Simulation summary

Calculations on CsRbV2As4 (F-43m) with PBEsol+DMFT yield a calculated bandgap energy of 0.00 eV.
Calculations on Al3AsSb2 (P3m1) with MS0 yield a calculated minimum direct band gap of 1.053 eV.
With BEEF-vdW, we obtain for AgSbO₃ (#12) a formation enthalpy of -1.08 eV/atom.
With GGA-PBEsol, we obtain for InBi₂AsTa₄O₁₆ (#1) a ⟨ε∞⟩ of 5.937 and a n∞ (orientational average) of 2.437.
Calculations on CaSn₂ intermetallic (#164) with optPBE-vdW yield an atomic volume of 31.0 A^3/atom.
Calculations on K₆O₂Se (#162) with GGA-PBEsol yield an electron band mass of 0.36 mₑ.
With r2SCAN+D3(BJ), we obtain for the cadmium hafnium oxide CdHfO₃ (#148) a formation enthalpy of -2.78 eV/atom.
Calculations on CsRbAu2I2F4 (Cm) with AM05 yield a calculated minimum direct band gap of 0.640 eV.
With r2SCAN+SOC, we obtain for Ti₄Ni₄In₂BiSb (#82) (-0.5% biaxial strain in the (001) plane) an atomic volume of 17.3 A^3/atom.
With r2SCAN meta-GGA, we obtain for the barium strontium chloride BaSrCl₄ (#129) (2 + 2 superlattice) (remark: doubtful) an electron band mass of 0.48 mₑ.
Calculations on Ti₃RhPt₂ intermetallic (#123) with PET-OMat-S (machine-learned potential) yield a lowest zone-centre optic mode frequency (negative when imaginary) of 59.64 cm-1.
Calculations on MgAg₂SiTe₄ (#121) with PET-OMat-S+D3(BJ) (machine-learned potential) yield an elastic tensor component C44 of 17.58 GPa, a Voigt-Reuss-Hill Poisson ratio ν_VRH of 0.362, an isotropic aggregate VP of 3.432 km s⁻¹, a polycrystalline transverse sound velocity of 1.595 km s⁻¹ and a ΘD (elastic) of 171.1 K.